Relaxed structures from a DFT study of In on Hf's site near the interface of amorphous HfO2 on amorphous In3GaZn2O8

They can include metastable forms and reference structures, such as a clean host or a free molecule. Learned potentials proposed many of the starting structures, and made any amorphous part.

A periodic cell (Ga10Hf39In31O160Zn20, charge -1), relaxed in r2SCAN:
260
Lattice="11 0 0 0 11 0 0 0 26.6804" pbc="T T T"
O 7.919 1.137 0.045
O 4.322 5.733 0.342
In 1.715 9.243 0.272
O 4.91 0.096 0.581
Ga 0.843 4.093 0.747
O 3.465 8.272 0.743
O 10.497 5.388 0.928
In 9.657 1.872 0.977
Zn 5.005 1.946 1.104
O 0.429 7.761 1.128
O 7.014 5.303 1.423
Zn 6.909 7.388 1.456
O 7.352 9.657 1.539
O 8.859 7.351 1.615
In 9.558 9.421 1.784
O 0.579 2.614 1.914
O 0.675 10.219 1.897
In 1.885 0.945 1.957
O 1.933 5.057 1.996
In 4.915 9.522 1.951
Zn 7.193 0.513 2.076
In 3.648 6.534 2.116
O 3.526 2.184 2.445
In 8.879 5.264 2.356
Ga 0.724 6.455 2.424
O 9.214 0.427 2.483
O 6.385 2.319 2.527
Zn 5.906 4.162 2.455
O 9.135 3.207 2.804
O 5.372 7.617 2.799
O 3.116 10.409 2.935
Zn 3.005 3.824 3.31
O 2.102 7.334 3.33
O 4.58 5.039 3.485
O 5.783 10.766 3.531
O 10.499 5.921 3.686
In 1.523 9.254 3.692
Zn 4.223 0.863 3.825
O 10.248 9.098 3.886
Zn 7.708 2.405 3.966
In 10.978 3.394 4
O 0.664 1.296 4.275
O 7.876 5.636 4.251
In 9.928 0.135 4.502
In 5.755 6.595 4.68
In 9.222 7.392 4.662
O 1.837 3.954 4.811
O 7.27 8.108 4.916
O 8.006 0.706 4.974
In 6.625 9.976 5.285
O 3.475 1.36 5.484
O 7.037 3.103 5.689
O 9.784 3.676 5.666
O 3.826 6.92 5.698
O 1.832 9.315 5.758
Ga 8.076 4.655 5.861
In 1.52 1.168 6.226
In 2.595 5.279 6.223
O 4.729 9.723 6.322
O 6.298 5.514 6.374
O 10.641 0.044 6.521
Ga 3.338 8.486 6.521
O 9.893 7.929 6.555
Ga 4.241 0.425 6.887
Zn 5.48 3.6 6.864
In 7.612 1.435 6.971
Zn 0.301 9.179 6.97
O 7.425 10.36 7.204
O 5.545 1.583 7.418
O 3.806 4.237 7.505
O 8.79 5.314 7.472
O 1.002 5.539 7.484
In 10.564 3.986 7.675
O 2.72 0.312 7.898
O 0.838 2.261 7.927
Ga 9.132 7.055 7.94
O 9.064 2.328 8.099
Zn 6.357 6.064 8.181
O 2.835 8.101 8.264
In 10.305 0.581 8.562
O 6.319 4.082 8.813
O 7.527 7.559 8.759
O 0.486 9.761 8.86
Zn 1.462 6.733 8.972
In 7.01 9.677 9.09
Zn 2.126 1.937 9.348
O 10.401 7.024 9.288
Zn 5.398 1.309 9.418
In 2.631 9.803 9.512
In 4.3 4.464 9.554
O 4.953 10.378 9.602
O 7.267 1.198 9.712
O 9.04 10.026 9.731
In 8.004 3.357 9.758
O 10.038 4.24 9.807
O 5.263 6.434 9.829
O 3.974 2.445 9.891
O 2.639 5.647 10.235
Ga 10.503 8.797 10.253
O 10.421 1.197 10.522
O 2.306 0.453 10.738
O 1.333 8.015 10.704
Ga 9.795 5.906 10.782
In 7.003 7.065 11.004
In 3.748 7.197 11.106
O 1.643 2.959 11.192
O 7.998 5.258 11.173
O 6.639 9.096 11.17
In 8.518 0.557 11.251
O 9.159 7.659 11.337
In 10.596 3.028 11.596
O 3.535 9.156 11.609
Ga 5.141 10.129 11.571
Zn 0.758 0.383 11.847
O 8.485 2.687 11.773
In 3.553 1.919 11.933
O 4.05 4.074 12.095
In 2.023 4.787 12.109
O 10.803 9.689 12.074
O 5.427 0.891 12.237
O 10.864 5.241 12.181
O 5.388 6.764 12.542
In 1.348 8.35 12.784
Zn 8.048 4.212 12.908
In 9.133 8.793 13.107
O 8.073 10.696 13.051
O 10.813 1.501 13.156
O 2.581 6.587 13.186
Ga 4.978 5.103 13.266
O 2.604 0.99 13.569
O 5.211 9.852 13.678
O 6.393 4.097 13.8
O 10.714 7.507 13.877
O 1.222 3.921 13.96
Zn 5.87 8.043 13.988
O 7.723 7.689 14.065
Hf 6.359 0.423 14.226
Zn 3.382 10.367 14.338
O 9.203 4.587 14.413
Hf 10.977 5.59 14.383
Zn 9.777 0.705 14.682
Hf 1.179 2.024 14.695
O 2.247 8.769 14.669
O 4.312 5.296 15.003
O 5.198 1.931 15.095
O 8.076 0.439 15.406
Hf 3.136 6.994 15.351
O 0.48 10.93 15.378
Zn 8.29 6.711 15.57
O 10.428 2.413 15.667
O 4.9 7.974 15.674
Hf 5.815 3.897 15.778
O 1.489 5.91 15.831
O 2.459 2.373 16.228
O 5.851 10.763 16.177
O 10.003 5.954 16.256
O 3.114 10.721 16.288
O 7.482 2.808 16.379
Hf 9.26 3.86 16.435
O 6.944 5.457 16.379
Hf 1.367 9.735 16.679
Hf 4.342 1.203 16.857
O 7.652 7.95 17.039
Hf 5.819 8.936 17.203
Hf 7.797 0.923 17.331
O 4.649 3.406 17.346
O 2.503 7.83 17.276
O 10.807 8.291 17.377
O 0.149 4.11 17.586
Hf 0.658 6.419 17.664
O 9.489 10.69 17.663
Hf 2.034 3.318 17.916
O 9.248 2.088 18.242
O 8.633 4.653 18.211
O 5.952 1.278 18.32
Hf 7.085 6.025 18.348
Hf 9.049 8.811 18.338
O 5.319 7.394 18.431
O 4.5 9.905 18.518
O 7.232 10.029 18.514
O 1.296 10.673 18.473
O 3.369 1.874 18.679
O 2.197 5.187 18.711
O 0.904 2.139 19.122
Hf 10.495 0.567 19.234
O 5.979 4.82 19.33
Hf 10.059 3.682 19.437
Hf 3.616 8.154 19.388
Hf 5.25 3.002 19.456
O 10.693 5.874 19.497
O 8.36 7.189 19.479
O 1.505 7.723 19.74
O 10.02 9.487 19.999
Hf 5.906 10.7 20.037
Hf 2.508 0.682 20.109
O 6.84 2.454 20.513
Hf 1.541 5.779 20.647
O 3.638 6.565 20.645
O 4.529 1.038 20.731
O 9.834 1.943 20.697
O 8.721 4.501 20.73
O 2.729 9.716 20.737
O 5.088 9.036 20.909
O 0.639 0.185 21.01
O 0.495 3.994 21.036
O 4.286 3.685 21.135
Hf 9.31 6.345 21.145
Hf 0.714 9.075 21.203
O 7.356 10.656 21.356
O 2.304 1.923 21.732
O 0.121 6.979 21.875
Hf 7.514 3.474 22.022
Hf 0.308 2.141 22.101
O 8.051 7.614 22.065
Hf 4.408 5.491 22.222
O 6.423 5.195 22.379
O 2.27 5.641 22.537
Hf 3.923 9.14 22.611
Hf 8.232 9.532 22.648
Hf 4.172 2.144 22.667
O 1.983 8.564 22.82
O 10.252 9.383 22.801
O 4.217 0.038 23.124
O 8.877 5.384 23.075
O 6.22 2.341 23.261
O 8.969 2.616 23.253
O 4.789 7.356 23.261
O 4.046 4.047 23.62
O 0.623 0.676 23.726
O 0.483 3.263 23.811
Hf 7.263 6.596 23.799
Hf 1.359 6.873 23.838
O 7.242 8.643 24.183
O 8.664 10.962 24.186
Hf 9.751 4.205 24.521
O 3.237 1.844 24.575
Hf 7.551 1.672 24.726
Hf 10.512 10.258 24.7
O 10.934 5.919 24.907
O 3.775 9.2 24.863
O 6.132 0.228 24.994
O 5.749 5.785 24.986
O 2.795 6.283 25.059
O 0.614 8.505 25.231
Hf 4.137 0.127 25.294
Hf 1.181 1.899 25.274
O 8.036 3.562 25.402
O 8.399 6.32 25.492
Hf 3.864 4.315 25.596
Hf 4.487 7.374 25.603
In 7.276 9.793 26.068
O 10.813 0.604 26.189
O 10.616 3.156 26.188
O 9.36 9.147 26.244
O 2.188 3.496 26.309
Zn 6.775 4.698 26.295
O 5.305 3.181 26.367
Hf 10.037 7.119 26.366
O 2.331 0.306 26.479
O 5.998 8.179 26.619

A periodic cell (Ga10Hf39In31O160Zn20, charge +1), relaxed in r2SCAN:
260
Lattice="11 0 0 0 11 0 0 0 26.6804" pbc="T T T"
In 1.824 9.208 0.239
O 4.414 5.756 0.294
O 5.137 10.961 0.53
Ga 0.882 4.074 0.709
O 3.651 8.294 0.677
O 10.558 5.385 0.915
In 9.706 1.828 0.964
Zn 5.157 1.813 1.13
O 0.487 7.749 1.085
O 7.084 5.243 1.416
O 8.935 7.333 1.589
Zn 7.012 7.361 1.566
O 7.312 9.581 1.734
In 9.688 9.363 1.777
In 1.943 0.929 1.906
O 0.643 2.586 1.876
O 0.762 10.176 1.878
O 1.995 5.035 1.954
In 3.709 6.495 2.054
In 4.898 9.532 2.075
In 8.957 5.232 2.345
O 9.27 0.354 2.437
O 3.616 2.136 2.427
Zn 5.978 4.071 2.45
Ga 0.786 6.434 2.391
O 6.503 2.221 2.547
Zn 7.286 0.321 2.709
O 5.435 7.576 2.737
O 9.224 3.172 2.768
O 3.144 10.416 2.951
O 2.183 7.346 3.239
Zn 3.065 3.799 3.26
O 4.65 5.004 3.432
O 10.56 5.922 3.667
In 1.564 9.233 3.706
O 5.711 10.686 3.73
Zn 4.194 0.887 3.895
O 10.297 9.065 3.881
Zn 7.831 2.514 3.993
In 0.047 3.363 4.002
O 7.922 5.593 4.227
O 0.699 1.271 4.278
In 9.98 0.098 4.515
In 5.768 6.534 4.661
In 9.265 7.354 4.673
O 1.901 3.951 4.762
O 8.018 0.653 4.876
O 7.289 8.052 4.878
In 6.626 9.86 5.439
O 3.481 1.343 5.557
O 9.793 3.637 5.633
O 7.061 3.086 5.683
O 3.846 6.898 5.677
O 1.857 9.273 5.764
Ga 8.092 4.651 5.87
In 2.614 5.248 6.226
In 1.525 1.139 6.261
O 6.324 5.488 6.366
O 4.747 9.677 6.44
O 10.652 0.021 6.525
O 9.894 7.933 6.556
Ga 3.351 8.438 6.554
In 7.639 1.42 6.924
Zn 5.499 3.565 6.894
Ga 4.249 0.397 6.957
Zn 0.324 9.154 6.986
O 7.53 10.355 7.232
O 5.586 1.547 7.424
O 3.827 4.226 7.511
O 8.823 5.311 7.452
O 1.003 5.517 7.458
In 10.569 3.964 7.674
O 2.711 0.28 7.929
O 0.838 2.247 7.934
Ga 9.13 7.055 7.943
O 9.063 2.311 8.081
Zn 6.347 6.055 8.174
O 2.82 8.066 8.282
In 10.289 0.559 8.573
O 7.517 7.565 8.741
O 6.326 4.067 8.807
O 0.478 9.747 8.862
Zn 1.445 6.701 8.969
In 7.029 9.697 9.127
O 10.397 7.012 9.289
Zn 5.427 1.315 9.448
Zn 2.118 1.921 9.366
In 2.611 9.778 9.534
In 4.301 4.446 9.57
O 4.984 10.376 9.602
O 7.29 1.174 9.737
In 8.006 3.337 9.758
O 10.031 4.23 9.797
O 5.26 6.423 9.812
O 9.048 10.021 9.761
O 3.976 2.425 9.887
O 2.63 5.634 10.231
Ga 10.496 8.784 10.262
O 10.426 1.199 10.521
O 2.303 0.441 10.749
O 1.321 8.01 10.707
Ga 9.782 5.895 10.78
In 6.997 7.064 10.984
In 3.74 7.19 11.082
O 1.645 2.951 11.197
O 7.985 5.251 11.162
O 6.666 9.104 11.211
In 8.538 0.558 11.29
O 9.148 7.646 11.342
In 10.596 3.03 11.587
O 3.538 9.146 11.579
Ga 5.144 10.126 11.572
O 8.486 2.69 11.778
Zn 0.755 0.376 11.854
In 3.545 1.909 11.938
O 4.051 4.07 12.073
In 2.019 4.783 12.109
O 10.782 9.688 12.077
O 5.425 0.896 12.249
O 10.857 5.235 12.175
O 5.385 6.759 12.521
In 1.325 8.345 12.777
Zn 8.035 4.212 12.903
O 10.78 1.494 13.148
In 9.118 8.785 13.111
O 8.116 10.746 13.13
Ga 4.974 5.101 13.245
O 2.572 6.592 13.183
O 2.568 0.976 13.565
O 5.188 9.85 13.642
O 6.386 4.111 13.813
O 10.7 7.502 13.873
O 1.205 3.918 13.954
Zn 5.848 8.042 13.955
O 7.705 7.758 14.136
Hf 6.332 0.416 14.241
Zn 3.363 10.351 14.312
O 9.175 4.605 14.415
Hf 10.957 5.59 14.373
Zn 9.693 0.706 14.64
Hf 1.13 2.024 14.677
O 2.206 8.778 14.662
O 4.274 5.285 14.972
O 5.191 1.947 15.099
Hf 3.111 6.988 15.309
O 0.369 10.919 15.412
O 8.034 0.427 15.513
O 10.394 2.436 15.645
Zn 8.269 6.719 15.595
O 4.871 7.954 15.638
Hf 5.776 3.926 15.771
O 1.475 5.917 15.828
O 5.722 10.716 16.108
O 2.437 2.379 16.192
O 9.991 5.987 16.243
O 3.037 10.735 16.26
O 7.447 2.853 16.415
Hf 9.245 3.883 16.432
O 6.879 5.489 16.382
Hf 1.322 9.742 16.661
Hf 4.281 1.195 16.803
O 7.658 7.922 17.119
Hf 5.795 8.928 17.158
O 4.546 3.477 17.341
O 2.439 7.856 17.268
Hf 7.79 0.995 17.386
O 10.714 8.331 17.486
O 0.169 4.2 17.576
Hf 0.629 6.459 17.649
Hf 2.113 3.415 17.846
O 9.424 10.706 17.945
O 9.307 2.22 18.143
O 5.904 1.284 18.249
O 8.618 4.744 18.2
Hf 7.007 6.025 18.366
O 5.244 7.378 18.367
O 7.158 10.019 18.444
Hf 8.958 8.78 18.455
O 4.464 9.895 18.477
O 1.275 10.721 18.452
O 3.351 1.88 18.642
O 2.183 5.27 18.707
Hf 10.577 0.812 19.131
O 0.959 2.272 19.074
Hf 3.584 8.146 19.32
Hf 5.207 2.999 19.405
Hf 10.075 3.838 19.413
O 5.895 4.838 19.361
O 10.653 5.979 19.526
O 8.131 7.212 19.62
O 1.504 7.754 19.749
Hf 5.878 10.699 19.968
Hf 2.5 0.696 20.077
O 6.886 2.492 20.35
O 9.778 9.017 20.43
O 9.821 2.071 20.633
O 3.64 6.598 20.64
O 4.534 1.062 20.684
O 8.733 4.649 20.709
Hf 1.545 5.806 20.654
O 2.765 9.758 20.729
O 0.519 0.163 20.9
O 5.151 9.045 20.87
O 0.511 4.038 21.023
O 4.244 3.655 21.096
O 7.49 10.765 21.103
Hf 9.295 6.499 21.18
Hf 0.805 9.059 21.234
O 2.267 1.864 21.726
Hf 7.585 3.444 21.871
O 0.17 6.954 21.926
Hf 0.264 2.195 22.101
Hf 4.428 5.452 22.157
Hf 8.649 9.645 22.155
O 6.471 5.128 22.356
O 2.321 5.611 22.531
O 8.032 7.792 22.457
Hf 4.17 2.125 22.619
Hf 4.006 9.103 22.56
O 2.088 8.509 22.784
O 10.539 9.383 22.864
O 8.948 5.42 23.038
O 4.269 0.014 23.083
O 6.272 2.283 23.088
O 9.073 2.593 23.127
O 4.853 7.291 23.194
O 4.101 4.005 23.593
O 0.543 0.734 23.709
O 0.521 3.312 23.794
Hf 7.269 6.395 23.838
Hf 1.407 6.856 23.817
O 8.669 10.814 23.903
Hf 7.636 1.621 24.48
O 3.247 1.794 24.527
Hf 9.783 4.232 24.508
Hf 10.478 10.247 24.729
O 3.837 9.175 24.814
O 6.196 0.225 24.905
O 0 5.914 24.922
O 6.59 8.195 24.943
O 5.757 5.628 24.983
O 2.892 6.317 25.021
Hf 4.2 0.1 25.228
Hf 1.217 1.899 25.228
O 7.986 3.53 25.188
O 0.619 8.514 25.242
O 8.482 6.168 25.491
Hf 4.584 7.353 25.497
Hf 3.938 4.302 25.578
O 10.935 0.57 26.209
O 10.603 3.143 26.162
O 2.208 3.52 26.238
O 9.283 9.174 26.231
Zn 6.819 4.547 26.324
Hf 10.071 7.116 26.344
O 5.295 3.13 26.439
O 6.356 8.127 26.423
In 7.26 10.186 26.405
O 2.473 0.274 26.496
O 8.119 1.135 26.461

A periodic cell (Ga10Hf39In31O160Zn20, charge +1), relaxed in r2SCAN:
260
Lattice="11 0 0 0 11 0 0 0 26.6804" pbc="T T T"
In 1.819 9.209 0.238
O 4.41 5.758 0.293
O 5.133 10.963 0.529
Ga 0.877 4.076 0.708
O 3.646 8.296 0.676
O 10.553 5.386 0.914
In 9.701 1.83 0.963
Zn 5.153 1.815 1.129
O 0.482 7.75 1.083
O 7.079 5.245 1.415
O 8.93 7.334 1.587
Zn 7.007 7.363 1.566
O 7.307 9.582 1.733
In 9.682 9.365 1.776
In 1.938 0.93 1.903
O 0.638 2.588 1.875
O 0.756 10.178 1.877
O 1.99 5.037 1.953
In 3.704 6.497 2.053
In 4.893 9.534 2.074
In 8.952 5.234 2.344
O 9.265 0.356 2.436
O 3.611 2.137 2.426
Zn 5.973 4.073 2.45
Ga 0.781 6.436 2.391
O 6.498 2.223 2.546
Zn 7.281 0.323 2.708
O 5.43 7.578 2.737
O 9.22 3.174 2.767
O 3.139 10.418 2.95
O 2.178 7.349 3.238
Zn 3.059 3.801 3.259
O 4.645 5.006 3.431
O 10.555 5.925 3.666
In 1.559 9.236 3.705
O 5.706 10.688 3.729
Zn 4.188 0.889 3.893
O 10.292 9.067 3.88
Zn 7.827 2.515 3.993
In 0.042 3.364 4.001
O 7.916 5.594 4.226
O 0.693 1.272 4.278
In 9.975 0.1 4.514
In 5.763 6.536 4.66
In 9.26 7.356 4.672
O 1.896 3.954 4.761
O 8.013 0.655 4.875
O 7.284 8.053 4.877
In 6.62 9.862 5.438
O 3.476 1.345 5.556
O 9.788 3.638 5.632
O 7.055 3.087 5.682
O 3.841 6.899 5.676
O 1.851 9.276 5.764
Ga 8.087 4.653 5.869
In 2.608 5.249 6.225
In 1.519 1.139 6.26
O 6.318 5.49 6.365
O 4.741 9.678 6.439
O 10.646 0.022 6.525
O 9.888 7.934 6.555
Ga 3.345 8.44 6.553
In 7.633 1.421 6.924
Zn 5.494 3.567 6.894
Ga 4.243 0.399 6.956
Zn 0.319 9.156 6.986
O 7.524 10.357 7.231
O 5.58 1.549 7.424
O 3.822 4.228 7.51
O 8.818 5.313 7.452
O 0.997 5.519 7.458
In 10.564 3.966 7.673
O 2.705 0.281 7.929
O 0.833 2.248 7.934
Ga 9.125 7.056 7.942
O 9.058 2.313 8.08
Zn 6.341 6.056 8.174
O 2.814 8.068 8.281
In 10.283 0.56 8.573
O 7.512 7.566 8.74
O 6.321 4.069 8.806
O 0.472 9.748 8.862
Zn 1.44 6.702 8.968
In 7.023 9.699 9.126
O 10.391 7.013 9.288
Zn 5.421 1.317 9.447
Zn 2.112 1.923 9.365
In 2.606 9.78 9.533
In 4.296 4.447 9.569
O 4.978 10.377 9.602
O 7.284 1.175 9.736
In 8.001 3.338 9.758
O 10.025 4.231 9.797
O 5.254 6.424 9.812
O 9.043 10.023 9.76
O 3.971 2.426 9.887
O 2.624 5.635 10.23
Ga 10.491 8.786 10.261
O 10.42 1.2 10.52
O 2.298 0.443 10.749
O 1.315 8.011 10.706
Ga 9.777 5.896 10.779
In 6.991 7.065 10.984
In 3.735 7.191 11.081
O 1.639 2.953 11.196
O 7.979 5.253 11.162
O 6.66 9.105 11.21
In 8.533 0.559 11.289
O 9.143 7.648 11.342
In 10.59 3.032 11.587
O 3.533 9.148 11.578
Ga 5.138 10.127 11.572
O 8.48 2.692 11.777
Zn 0.749 0.378 11.853
In 3.539 1.91 11.937
O 4.045 4.072 12.072
In 2.014 4.785 12.108
O 10.777 9.69 12.076
O 5.42 0.898 12.248
O 10.852 5.237 12.175
O 5.38 6.761 12.52
In 1.32 8.347 12.776
Zn 8.029 4.213 12.902
O 10.775 1.495 13.147
In 9.113 8.787 13.11
O 8.111 10.748 13.13
Ga 4.969 5.102 13.244
O 2.566 6.593 13.183
O 2.563 0.978 13.565
O 5.183 9.851 13.641
O 6.381 4.113 13.813
O 10.695 7.504 13.872
O 1.2 3.92 13.953
Zn 5.843 8.044 13.954
O 7.699 7.759 14.135
Hf 6.327 0.418 14.24
Zn 3.357 10.353 14.311
O 9.17 4.607 14.414
Hf 10.952 5.592 14.373
Zn 9.688 0.708 14.64
Hf 1.125 2.026 14.676
O 2.201 8.78 14.661
O 4.269 5.287 14.971
O 5.186 1.949 15.099
Hf 3.106 6.989 15.308
O 0.364 10.921 15.411
O 8.029 0.43 15.512
O 10.389 2.438 15.644
Zn 8.264 6.72 15.594
O 4.866 7.956 15.638
Hf 5.771 3.928 15.77
O 1.47 5.919 15.828
O 5.717 10.718 16.107
O 2.432 2.381 16.191
O 9.986 5.989 16.242
O 3.032 10.737 16.26
O 7.442 2.855 16.415
Hf 9.241 3.885 16.431
O 6.873 5.491 16.382
Hf 1.317 9.744 16.661
Hf 4.275 1.196 16.802
O 7.653 7.924 17.118
Hf 5.79 8.93 17.157
O 4.54 3.479 17.341
O 2.434 7.858 17.268
Hf 7.785 0.997 17.386
O 10.71 8.333 17.486
O 0.164 4.202 17.575
Hf 0.625 6.461 17.648
Hf 2.108 3.417 17.845
O 9.419 10.707 17.944
O 9.302 2.222 18.142
O 5.899 1.286 18.248
O 8.613 4.746 18.199
Hf 7.002 6.027 18.365
O 5.239 7.38 18.366
O 7.153 10.021 18.443
Hf 8.953 8.782 18.454
O 4.459 9.897 18.476
O 1.27 10.723 18.451
O 3.346 1.882 18.641
O 2.178 5.272 18.706
Hf 10.572 0.814 19.13
O 0.954 2.274 19.073
Hf 3.579 8.148 19.319
Hf 5.202 3.001 19.404
Hf 10.07 3.84 19.412
O 5.89 4.84 19.361
O 10.648 5.98 19.525
O 8.126 7.214 19.619
O 1.499 7.756 19.748
Hf 5.873 10.701 19.967
Hf 2.494 0.698 20.076
O 6.881 2.493 20.349
O 9.773 9.018 20.429
O 9.815 2.074 20.632
O 3.636 6.6 20.64
O 4.528 1.064 20.683
O 8.728 4.652 20.708
Hf 1.54 5.808 20.654
O 2.76 9.76 20.728
O 0.514 0.165 20.899
O 5.146 9.047 20.869
O 0.506 4.04 21.022
O 4.238 3.656 21.095
O 7.486 10.767 21.102
Hf 9.291 6.501 21.178
Hf 0.801 9.061 21.233
O 2.262 1.866 21.725
Hf 7.58 3.445 21.869
O 0.166 6.956 21.925
Hf 0.259 2.197 22.1
Hf 4.423 5.454 22.155
Hf 8.644 9.646 22.154
O 6.466 5.129 22.355
O 2.316 5.613 22.53
O 8.027 7.793 22.456
Hf 4.165 2.127 22.618
Hf 4.002 9.105 22.559
O 2.084 8.511 22.783
O 10.534 9.385 22.863
O 8.943 5.421 23.036
O 4.264 0.016 23.082
O 6.268 2.285 23.087
O 9.068 2.594 23.126
O 4.85 7.292 23.193
O 4.096 4.007 23.592
O 0.538 0.736 23.708
O 0.516 3.314 23.793
Hf 7.264 6.396 23.837
Hf 1.403 6.858 23.817
O 8.665 10.816 23.902
Hf 7.631 1.622 24.478
O 3.242 1.795 24.526
Hf 9.777 4.234 24.508
Hf 10.473 10.249 24.728
O 3.834 9.176 24.812
O 6.191 0.227 24.904
O 10.995 5.916 24.921
O 6.586 8.197 24.942
O 5.752 5.63 24.982
O 2.887 6.319 25.02
Hf 4.195 0.102 25.227
Hf 1.212 1.902 25.227
O 7.981 3.531 25.187
O 0.614 8.516 25.241
O 8.477 6.168 25.49
Hf 4.58 7.355 25.496
Hf 3.934 4.304 25.576
O 10.93 0.572 26.207
O 10.598 3.145 26.161
O 2.204 3.522 26.237
O 9.278 9.176 26.23
Zn 6.814 4.55 26.323
Hf 10.066 7.118 26.343
O 5.291 3.131 26.437
O 6.351 8.129 26.422
In 7.256 10.187 26.404
O 2.468 0.275 26.494
O 8.114 1.137 26.459
